Calculated properties

We ran DFT-r2SCAN on SrNi3O4 (Cmmm, No. 65) and found that its near-Fermi-level density of states (DOS, window half-width ≈ 0.2 eV) is 0.444 states/eV per atom, its spin polarisation near the Fermi level is -99.37 % and its max. atomic spin moment m_s is 1.201 Bohr magnetons. When TaN (P-62m) (+3.6% shear strain between [1-100] and [11-20]) is calculated with SCAN, the near-Fermi-level density of states (DOS, window half-width ≈ 0.2 eV) is 0.094 states/eV per atom.